Computed values

Formula	Case	Theory	Remark	Hirshfeld charge on As [e]	Hirshfeld (stockholder) charge of each Cl atom [e]	Hirshfeld charge of the NiPr₂ ligand [e]	Hirshfeld spin population on the As atom	Hirshfeld Nα − Nβ for each Cl atom	Diisopropylamido-ligand Hirshfeld spin
gaseous AsCl2(NiPr2)⁺	doublet, cation of: dichloro(diisopropylamino)arsine	ωB97X-D3(BJ)	the ion is at best metastable	0.45	-0.03	0.61	0.01	0.02	0.95